First-principles data

monoclinic ordered Mg0.5Hg0.5WO4 in P2 by optB88-vdW → electron effective mass m* 1.70 m_0
orthorhombic Rb2NiGe2O6 in C222_1 by PBE+U → volume per atom 17 Å³ per atom
monoclinic SnPtS2Se2 in P2/m by LDA (remark: doubtful: it includes the strain energy of another functional's geometry) → heat of formation -0.5 eV per atom
tetragonal ordered GeS0.5Te0.5 in P4/mmm by CHGNet 0.3.0 (machine-learned potential) → volume per atom 24 Å³ per atom